| Formula | Space group | Case | Functional | E_vac − EF [eV] |
|---|---|---|---|---|
| ScPd2Sn2 intermetallic | Pmmn | (103) face | r2SCAN | 4.0 |
| erbium iridium phosphide (ErIrP) | Pnma | (210) face | r2SCAN | 3.8 |
| Y4SiN3 | P6_3/mmc | (10-16) face | r2SCAN | 3.0 |
| Sc4Te3S2 | C2/m | (31-2) face | r2SCAN | 3.6 |
| zirconium tin oxide (Zr5Sn3O) | P6_3/mcm | (11-22) face | r2SCAN+rVV10 | 3.9 |
| HfAu2 intermetallic | I4/mmm | (110) face | PBEsol | 4.5 |
| Mn2Si | I4/mmm | (110) surface | r2SCAN | 4.3 |
| iridium boride (IrB3) | P6_3/mmc | (10-11) face | r2SCAN | 5.1 |
| lanthanum nickel germanide (LaNi3Ge2) | P6_3/mmc | (0001) face, spin-unpolarized | r2SCAN | 2.0 |
| yttrium silicide (Y5Si4) | Cmce | (001) face | r2SCAN | 2.7 |
| Zr3Pt4 intermetallic | R-3 | (11-20) face | r2SCAN | 4.1 |
| cobalt ruthenium boride (CoRu2B2) | P4/mbm | (111) face | r2SCAN | 5.0 |
| Zr4NbGa3 intermetallic | I4/mcm | (210) face | r2SCAN | 4.0 |
| La3Ni2B2N3 | I4/mmm | (112) face, spin-unpolarized | r2SCAN | 2.3 |
| Er2Au | Pnma | (102) surface | r2SCAN | 2.8 |
| scandium bismuth telluride (Sc2BiTe) | Pbcm | (210) face | PBEsol | 4.2 |
| ScAl2 intermetallic | Cmmm | (151) face | r2SCAN | 3.9 |
| Co5Al6 intermetallic | Immm | (100) face | r2SCAN | 4.7 |
| Ti2AuBe2 intermetallic | P4/mbm | (301) face | r2SCAN | 4.1 |
| La2Te | R-3m | (10-14) surface | r2SCAN+rVV10 | 3.0 |
| Sc2ZrCo | Cmcm | (010) surface, no spin | r2SCAN | 3.6 |
| BaPd3Bi2 intermetallic | C2/m | (40-1) face | r2SCAN | 3.0 |
| Sm2Ir2Ga intermetallic | Immm | (001) face | r2SCAN | 2.4 |
| NbIr | Pmma | (100) surface | r2SCAN | 4.2 |
| Ca3Ag3In8 intermetallic | Immm | (100) face | r2SCAN | 3.9 |
| NaRu2O4 | Pnma | (100) surface | r2SCAN | 3.4 |
| cesium copper selenide (CsCu4Se3) | P4/mmm | (102) face | r2SCAN | 4.3 |
| calcium copper silicide (Ca2Cu2Si) | C2/c | (021) face | r2SCAN | 3.1 |
| rhodium dihydride | Fm-3m | (110) face | r2SCAN | 5.0 |
| Sr2PdAl2 | C2/c | (100) surface | r2SCAN | 2.3 |
| Zr8C2N3 | C2/m | (11-1) face | r2SCAN | 3.3 |
| La5In2 intermetallic | C2/c | (51-1) face | r2SCAN | 3.1 |